Relaxed structures from a DFT study of amorphous Ti54Si36O10; melt-quenched

They can include metastable forms, forms that only their symmetry keeps from distorting, and reference structures, such as a clean host or a free molecule. Many lattices were held, and may come from another functional. Learned potentials proposed many of the starting structures, and made any amorphous part.

A cell of the glass (14 O, 50 Si and 76 Ti atoms), relaxed in PBEsol with its volume free:
140
Lattice="12.6142 0 0 0 12.6142 0 0 0 12.6142" pbc="T T T"
Ti 4.949 4.939 0.033
O 1.261 3.604 0.074
Ti 0.344 6.502 0.188
Ti 6.977 10.903 0.4
Ti 2.063 9.873 0.507
Si 12.298 10.526 0.503
Ti 4.37 12.458 0.517
Si 9.317 3.194 0.591
Ti 3.502 7.371 0.592
Si 11.334 0.494 0.687
Si 4.716 2.415 0.683
Si 4.593 9.906 0.933
Ti 12.255 2.945 1.094
O 6.512 5.168 1.168
Si 8.88 7.22 1.347
Ti 1.106 12.474 1.328
Ti 8.965 0.752 1.518
Ti 2.635 4.118 1.451
Ti 11.338 8.42 1.53
Si 8.974 9.567 1.526
O 3.937 5.641 1.644
Ti 6.937 3.26 1.745
Ti 6.618 8.477 1.718
Si 6.474 0.512 1.849
Ti 10.398 5.325 1.841
Si 1.329 7.956 2.23
Si 0.391 5.157 2.293
Si 1.836 1.903 2.358
Si 3.103 11.387 2.38
Ti 10.83 11.131 2.633
Ti 5.535 5.912 2.835
Ti 3.759 8.732 3.032
Ti 2.638 6.078 3.133
Ti 0.957 10.301 3.111
Ti 11.832 1.281 3.238
Ti 4.339 1.519 3.161
Ti 5.418 11.061 3.156
Ti 8.014 11.112 3.157
O 0.04 12.058 3.247
Ti 9.269 2.889 3.276
Si 8.101 5.226 3.416
Si 11.519 3.83 3.647
Ti 9.063 7.833 3.711
Si 6.037 3.501 4.042
Si 9.596 0.371 4.124
Ti 1.441 3.547 4.12
Si 6.305 8.319 4.148
Ti 1.759 0.22 4.216
Si 11.709 9.034 4.175
Ti 7.119 1.019 4.306
Ti 12.246 6.46 4.252
Si 3.044 10.602 4.617
Si 4.278 6.942 4.832
Si 9.744 10.19 4.85
Ti 1.849 8.264 5.091
Ti 11.803 11.811 5.118
Ti 9.807 5.095 5.179
Ti 4.024 4.458 5.263
Si 6.737 11.037 5.317
Si 3.238 2.068 5.403
Si 7.986 3.304 5.521
Si 0.03 1.799 5.6
Si 1.846 5.685 5.551
Ti 6.677 5.884 5.562
Si 12.274 4.338 5.901
Si 10.484 7.499 5.918
Ti 4.596 9.165 5.945
Ti 10.139 1.993 6.112
Ti 8.012 8.77 6.113
Ti 4.34 12.377 6.053
Ti 5.628 2.485 6.381
Ti 1.407 10.698 6.562
Si 1.771 0.57 6.749
Ti 9.122 11.858 6.65
Si 6.841 0.318 6.802
O 0.813 8.822 6.818
Ti 11.344 9.663 7.025
Ti 1.682 3.379 7.148
Ti 0.292 6.936 7.129
Si 8.724 6.417 7.194
Ti 3.711 6.508 7.242
Si 5.555 4.8 7.594
Ti 6.216 10.393 7.57
Ti 10.873 5.219 7.711
O 10.078 0.724 7.772
Ti 8.042 4.137 7.888
Si 3.717 10.649 7.871
Ti 12.127 0.663 8.012
Si 3.597 1.662 7.97
O 9.91 10.576 8
O 7.409 8.923 8.086
Ti 6.545 7.12 8.154
O 0.311 2.496 8.471
Si 10.812 7.61 8.458
Si 4.496 8.578 8.53
Ti 1.912 8.776 8.604
Ti 8.397 1.448 8.714
Ti 5.322 0.016 8.767
Si 1.96 5.95 8.878
Si 0.076 10.865 8.908
Si 5.969 2.542 9.011
Ti 2.304 12.167 8.996
Ti 3.638 3.978 9.115
Ti 9.043 9.18 9.076
Si 7.624 11.755 9.131
Si 10.184 3.413 9.223
Ti 0.072 4.196 9.346
Ti 10.177 11.812 9.542
Ti 1.624 1.912 9.699
Ti 9.208 6.015 9.836
O 11.418 0.774 9.933
Ti 6.533 9.558 9.957
Ti 6.222 4.744 10.139
Ti 12.455 6.722 10.07
Ti 4.23 6.913 10.348
Si 7.011 7.037 10.595
Ti 4.299 1.449 10.737
O 2.916 2.918 10.749
Si 8.444 3.615 10.712
O 9.875 9.934 10.732
Si 1.523 10.269 10.661
O 4.313 4.969 10.785
Ti 4.036 10.203 10.803
Ti 11.761 9.197 10.963
Si 5.91 12.077 11.098
Ti 12.568 12.352 11.118
Ti 10.229 1.629 11.233
O 0.113 5.079 11.192
Si 1.941 7.848 11.166
Ti 2.157 4.771 11.298
Si 8.354 12.533 11.385
Ti 10.876 4.485 11.571
Si 2.453 12.289 11.587
Ti 8.545 8.68 11.798
Ti 6.91 1.879 11.923
Si 5.713 8.419 12.029
Si 10.465 6.911 12.091
Ti 10.019 11.052 12.416
Ti 2.313 2.013 12.491
Ti 7.932 5.444 12.46

A cell of the glass (14 O, 50 Si and 76 Ti atoms), relaxed in PBEsol with its volume free:
140
Lattice="12.6274 0 0 0 12.6274 0 0 0 12.6274" pbc="T T T"
O 0.286 6.77 0.144
Si 9.44 3.878 0.203
Si 3.442 5.03 0.277
Ti 12.217 8.72 0.327
Si 0.556 0.92 0.499
Ti 2.637 2.558 0.511
Ti 5.077 11.204 0.542
Ti 7.071 9.05 0.579
Si 0.624 11.149 0.597
Si 6.992 1.082 0.843
Si 4.608 0.966 1.255
Ti 5.609 3.364 1.399
Ti 8.528 6.317 1.447
Si 7.699 11.367 1.375
Ti 5.28 6.378 1.531
O 3.393 10.472 1.507
Ti 11.375 2.332 1.621
Si 9.859 0.269 1.769
Ti 2.572 12.284 1.755
Si 11.215 10.559 1.88
Si 0.6 3.902 2.101
Ti 0.509 6.566 2.106
Si 10.737 7.357 2.116
Ti 8.592 2.639 2.285
Ti 4.646 9.137 2.315
Ti 10.78 4.828 2.385
Ti 9.112 9.216 2.385
Ti 1.689 9.669 2.399
Si 2.865 7.391 2.474
Ti 2.754 4.862 2.7
Si 3.762 2.266 2.947
Ti 12.425 12.4 2.857
Si 6.963 7.812 2.971
O 9.021 5.221 3.239
O 10.304 2.967 3.298
Ti 7.747 0.332 3.474
Ti 1.353 1.876 3.486
Ti 7.135 5.31 3.583
Si 4.927 4.356 3.685
O 4.961 10.418 3.744
Ti 7.006 10.378 3.746
Ti 11.566 9.08 3.757
Si 9.743 11.309 3.953
Ti 4.85 12.358 3.987
Si 11.866 6.584 4.239
Ti 4.642 6.85 4.164
Si 2.066 11.916 4.159
Ti 10.515 1.149 4.267
O 6.222 1.004 4.466
Ti 0.596 4.484 4.524
Ti 9.404 6.884 4.6
Ti 1.534 7.453 4.718
Ti 6.674 2.871 4.879
Ti 9.567 3.938 4.933
Si 0.951 9.886 4.929
Si 2.895 3.357 5.038
Ti 3.57 9.813 5.137
O 4.938 8.364 5.278
O 11.65 3.825 5.412
Si 9.31 9.415 5.362
Si 0.201 0.623 5.524
Si 2.769 5.595 5.583
Ti 3.089 1.004 5.762
Ti 6.846 7.958 5.842
Ti 11.508 11.072 5.771
Si 7.484 5.231 5.994
Si 8.797 1.791 6.152
Ti 5.052 4.812 6.234
Ti 11.762 8.287 6.328
Si 6.836 10.553 6.345
Ti 6.445 0.512 6.417
Ti 11.445 5.473 6.531
Ti 8.987 11.889 6.549
O 10.223 7.041 6.608
Ti 3.976 7.509 6.776
Ti 1.71 11.497 6.814
Si 4.416 11.591 6.809
Si 4.882 2.435 7.032
Ti 12.142 2.777 7.022
Si 1.851 8.8 6.972
O 0.428 4.481 7.533
Si 1.378 1.279 7.711
Ti 7.342 3.394 7.728
Ti 2.377 3.564 7.687
Ti 1.333 6.263 7.682
O 7.765 7.561 7.66
Si 9.881 3.664 7.834
Ti 9.043 6.071 7.781
Si 10.383 10.202 7.846
Ti 11.659 0.047 7.93
Si 5.34 9.258 7.929
Ti 6.173 6.479 8.277
Ti 8.026 9.314 8.335
Si 3.753 5.683 8.464
Ti 0.122 9.95 8.499
Ti 3.726 0.6 8.656
Ti 6.266 11.487 8.742
Ti 8.797 1.293 8.759
Si 12.005 7.389 8.75
Ti 3.176 10.277 8.755
Si 6.198 1.403 8.984
Ti 4.929 3.629 9.198
Si 1.339 12.132 9.281
Si 11.067 2.238 9.426
Ti 12.154 4.668 9.391
Ti 3.123 7.859 9.71
Ti 9.602 11.638 9.804
Si 7.04 4.716 9.934
Si 10.237 6.445 9.991
O 6.312 7.409 9.982
Si 1.019 6.533 10.246
Ti 9.409 4.128 10.304
Ti 10.711 8.904 10.34
Ti 0.715 1.921 10.374
Si 3.111 2.321 10.455
Ti 2.627 4.745 10.481
Ti 5.776 9.205 10.479
O 8.521 0.727 10.678
Si 0.883 8.931 10.716
Si 4.505 11.421 10.669
Si 8.247 9.694 10.889
Ti 12.333 11.287 10.934
Ti 5.08 6.212 10.995
Ti 7.973 7.007 10.974
Ti 7.383 2.455 11.207
Ti 5.12 1.128 11.399
Ti 7.228 12.027 11.384
O 10.701 12.189 11.356
Ti 2.447 0.057 11.581
Si 4.855 3.622 11.637
Si 11.529 3.477 11.652
Ti 10.034 1.345 11.8
Ti 2.698 10.052 12.2
Si 7.069 4.964 12.441
Ti 10.973 6.079 12.369
Ti 0.835 4.832 12.451
Ti 2.27 7.293 12.526
Si 4.654 8.329 12.493
Ti 9.845 10.876 12.53
Si 9.549 8.268 12.624

A cell of the glass (14 O, 50 Si and 76 Ti atoms), relaxed in PBEsol with its volume free:
140
Lattice="12.6325 0 0 0 12.6325 0 0 0 12.6325" pbc="T T T"
Ti 0.203 4.901 0.04
Si 8.976 8.027 0.21
Si 10.121 1.36 0.411
Si 4.284 3.309 0.529
Si 0.127 9.897 0.711
Si 10.385 10.49 0.719
O 6.488 6.75 0.896
Ti 5.097 11.509 0.899
Si 3.616 7.634 0.97
Ti 6.346 8.688 0.962
Ti 8.53 12.062 1.283
Ti 1.891 3.574 1.424
Si 1.893 6.093 1.411
Ti 8.665 3.383 1.523
Si 10.604 5.304 1.542
Ti 11.311 7.811 1.5
Ti 5.108 5.53 1.628
Si 1.294 1.235 1.665
Ti 11.772 12.499 1.67
Ti 2.197 11.331 1.793
Ti 8.179 6.326 1.903
Si 6.534 0.76 2.105
Ti 3.8 1.296 2.248
Ti 11.711 2.759 2.282
O 7.178 4.591 2.303
Ti 8.797 9.272 2.324
Ti 1.411 8.391 2.52
O 3.92 11.954 2.459
Si 6.69 10.65 2.745
Si 9.669 1.172 2.769
Ti 4.499 9.127 2.94
O 2.713 9.839 2.929
Ti 6.045 3.088 2.982
Si 3.655 3.828 3.034
Ti 0.097 5.268 3.218
O 12.38 7.227 3.25
O 10.552 8.928 3.229
Ti 11.954 10.34 3.217
Ti 3.111 6.558 3.593
Si 10.235 4.485 3.698
Si 1.06 12.614 3.674
Si 5.74 6.872 3.826
Ti 10.427 7.03 3.968
Ti 5.02 12.232 4.022
Si 7.923 7.741 4.23
O 0.634 9.35 4.193
Ti 7.93 12.509 4.209
Ti 1.56 2.716 4.282
O 7.426 3.09 4.3
Ti 7.755 5.128 4.323
Ti 11.369 0.376 4.464
Si 4.273 2.146 4.787
O 11.079 11.051 4.836
Ti 2.422 9.899 4.897
Ti 9.166 2.551 4.988
Si 11.714 2.906 5
Ti 4.575 4.943 5.028
Ti 9.655 9.62 4.954
Ti 0.652 7.548 5.054
Si 4.455 8.25 5.312
O 8.274 10.937 5.26
Si 1.698 5.212 5.364
Ti 6.466 10.01 5.382
Ti 2.573 0.427 5.683
O 7.805 0.974 5.872
Ti 6.395 3.371 5.909
Ti 10.867 5.189 6.077
Si 4.19 11.254 6.345
Ti 5.945 0.545 6.383
Ti 6.249 6.704 6.548
Ti 8.795 7.128 6.5
Si 11.263 7.619 6.471
Si 10.327 0.953 6.657
Ti 11.288 11.287 6.746
Ti 2.955 3.385 6.845
Si 0.384 3.746 6.83
Ti 3.325 6.561 6.84
Si 8.444 4.593 6.858
Si 1.95 8.644 7.112
Ti 8.441 11.674 7.077
Ti 0.105 1.161 7.296
Si 9.764 9.275 7.429
Ti 8.134 2.073 7.578
Si 4.983 4.755 7.605
Ti 1.817 11.265 7.743
Ti 0.613 6.167 7.816
Ti 4.517 9.05 7.759
Ti 10.761 3.129 7.858
Si 6.101 11.102 7.901
Si 5.405 2.369 7.954
Si 2.379 1.379 8.11
Ti 12.36 9.304 8.058
Ti 7.435 8.97 8.521
Ti 4.279 0.079 8.694
Si 7.731 6.479 8.841
Ti 10.457 7.088 8.929
Ti 9.807 0.374 9.014
Si 2.944 5.223 8.974
Si 12.212 11.782 9.035
Si 9.331 4.684 9.248
Ti 1.125 3.331 9.258
Ti 6.895 4.065 9.258
Ti 5.17 6.549 9.422
Ti 2.561 7.864 9.468
Ti 10.121 10.344 9.545
Ti 6.78 1.114 9.608
Si 7.817 11.354 9.558
O 4.561 8.365 9.658
Si 3.206 10.683 9.733
Si 11.8 1.746 9.788
Si 0.098 7.892 9.883
Ti 4.009 2.762 9.992
Ti 1.485 0.417 10.177
Ti 11.53 4.383 10.272
Si 1.09 5.786 10.414
Si 8.802 8.123 10.505
O 4.956 0.973 10.67
Ti 9.287 2.484 10.728
Ti 0.865 10.207 10.674
Ti 5.466 11.599 10.832
Si 5.367 4.557 11.271
Si 8.342 0.165 11.439
Ti 4.269 8.98 11.53
Ti 11.069 9.009 11.457
Ti 11.055 12.147 11.46
Si 2.092 3.23 11.602
Ti 6.9 6.584 11.625
Si 11.658 6.687 11.585
Ti 3.225 5.64 11.814
Ti 9.435 5.627 11.769
Ti 7.989 10.176 11.815
Si 7.526 3.955 11.919
Si 2.993 11.22 11.991
O 5.928 10.064 12.134
Ti 3.327 1.066 12.19
Ti 12.597 1.986 12.208
Ti 1.291 7.834 12.21
Ti 6.171 1.678 12.356
Si 0.838 12.238 12.412
Si 10.7 3.559 12.555
